1. La<sub>5</sub>LiN<sub>10</sub>OSi<sub>4</sub> (space group P1, triclinic): r²SCAN atomic volume 13.7 Å^3/atom
2. AgAl<sub>2</sub>Au<sub>4</sub>Mg (space group R-3m, rhombohedral): r²SCAN atomic volume 16.6 Å^3/atom
3. hexagonal calcium nickel silver boride (CaNi3AgB) (space group P6/mmm, #191): r²SCAN atomic volume 13.6 Å^3/atom
4. CGe<sub>2</sub>La<sub>4</sub> (space group Cmce, orthorhombic): r²SCAN atomic volume 29.0 Å^3/atom